Calculated properties

With r2SCAN+rVV10, we obtain for NdPSe4 [P-1] a hole mass (at 13° from the normal to the ac plane) of 0.93 m_e, a hole mass (at 22° from [101]) of 1.5 m_e and a hole mass (at 23° from [10−1]) of 13 m_e.
With r2SCAN+rVV10, we obtain for Cs3Tm3NpS8 (cesium thulium neptunium sulfide) [R-3m] a hole mass (in the ab plane) of 6.1 m_e and a hole mass (along c) of 40 m_e.
Calculations on Ba2(CN2)F2 [P-3m1] with r²SCAN yield a hole mass (in the ab plane) of 17 m_e and a hole mass (along c) of 33 m_e.
Calculations on CaMgTe2 (calcium magnesium telluride) [R-3m] with r2SCAN+rVV10 yield a hole mass (in the ab plane) of 1.0 m_e and a hole mass (along c) of 0.31 m_e.
With r²SCAN, we obtain for Pb4O(PO4)2 [P21/c] a hole mass (along b) of 2.6 m_e, a hole mass (at 2° from a) of 3.1 m_e and a hole mass (at 2° from the normal to the ab plane) of 26 m_e.
Calculations on TiAc4O4Se4 [C2/m] with r²SCAN yield a hole mass (at 6° from the normal to the bc plane) of 0.70 m_e, a hole mass (along b) of 6.1 m_e and a hole mass (at 6° from c) of 6.3 m_e.
Calculations on BiBaBSe4 [C2/m] with r2SCAN+rVV10 yield a hole mass (along b) of 0.37 m_e, a hole mass (at 6° from [10−1]) of 0.65 m_e and a hole mass (at 30° from the normal to the ab plane) of 4.5 m_e.
With r2SCAN+rVV10, we obtain for C3H7N3O5 [C2/c] a hole mass (along b) of 3.2 m_e, a hole mass (along c) of 7.9 m_e and a hole mass (normal to the bc plane) of 30 m_e.
With r²SCAN, we obtain for KHoBeF6 (potassium holmium beryllium fluoride) [P21/m] a hole mass (along b) of 6.4 m_e, a hole mass (at 33° from a) of 7.5 m_e and a hole mass (at 33° from the normal to the ab plane) of 20 m_e.
With r²SCAN, we obtain for Ag2La2O2SeS [P4mm] a hole mass (in the ab plane) of 0.62 m_e and a hole mass (along c) of 1.5 m_e.
Calculations on Ba4Sr2Y3Sb3O18 [P1] with r²SCAN yield a hole mass (at 6° from [1−10]) of 2.1 m_e, a hole mass (at 7° from the normal to the ab plane) of 2.9 m_e and a hole mass (at 2° from [110]) of 4.3 m_e.
With r²SCAN, we obtain for SrScCmO4 [Cmc21] a hole mass (along a) of 6.1 m_e and a hole mass (along c) of 11 m_e.
With r2SCAN+U+rVV10, we obtain for RbMgNiCl6 [C2] a hole mass (at 4° from a) of 6.8 m_e.
With r2SCAN+U+rVV10, we obtain for TiBrCl [Pmn21] a hole mass (along a) of 8.1 m_e and a hole mass (along b) of 11 m_e.
Calculations on HgGeF3 [P-1] with r2SCAN+rVV10 yield a hole mass (at 3° from c) of 0.087 m_e, a hole mass (at 11° from b) of 1.2 m_e and a hole mass (normal to the bc plane) of 7.3 m_e.
With r2SCAN+rVV10, we obtain for chalcopyrite LiInTe2 [I-42d] a hole mass (in the ab plane) of 0.74 m_e and a hole mass (along c) of 0.66 m_e.